Calculated properties

Compound	Symmetry	System	Method	Remark	Surface energy σ [J/m²]
CaZnO2	Pnma	(001) surface, 10.7 Å film	TM	doubtful: it includes the strain energy of another functional's geometry	1.5
Fe2CoNi2(0001)	R-3m	10.1-Å-thick slab	PBEsol	-	2.1
In3Se2(10-11)	R-3m	10.5-Å-thick slab	PBEsol	-	0.5
ZrMoSi(001)	Pnma	12.3-Å-thick slab	HSE03	doubtful: it includes the strain energy of another functional's geometry	2.6
Hf5Pd3(110)	P4/mmm	6.9-Å-thick slab	MACE-MPA-0 (machine-learned potential)	-	1.6
V8Mo3(100)	C2/m	10.7-Å-thick slab	PET-MAD-S 1.6 (machine-learned potential)	-	3.1
Ga5P3As2	Cm	(010) surface, 7.8 Å film	r2SCAN	-	0.8
Zr2Fe3Si	P63/mmc	(10-10) surface, 8.5 Å film	MACE-MPA-0 (machine-learned potential)	-	2.4